Computed values

crystal & space group & system & functional & result \\
\hline
In$_4$PAs$_3$ & #38 & - & B3LYP & calculated min. direct gap 0.859 eV \\
La$_3$Ru$_8$B$_6$ & #69 & +3.6% [100]/[001] shear strain & r²SCAN & nearest-neighbor distance averaged over all atoms 2.307 Å; shortest center-to-vertex distance in the La coordination polyhedron 3.045 Å; maximum distance from La to its first-shell neighbors 3.729 Å \\